Simulation summary

[r2SCAN+rVV10] NbTa3Se2 (P4mm): density = 11.65 g/cm3, energy relative to competing phases = 1 meV atom⁻¹, cohesive energy = 6.78 eV/atom, total DOS at the Fermi energy = 0.58 per eV per atom
[r²SCAN] Sn2EuBaO6 (Cmmm): B0 = 155 GPa
[GGA-PBE] MgNd3 (Fm-3m) (remark: 4f moments left out): total magnetic moment per atom = 0.00 μ_B/atom
[r²SCAN] Co2MnScC (P4/mmm): total magnetic moment per atom = 0.00 μ_B/atom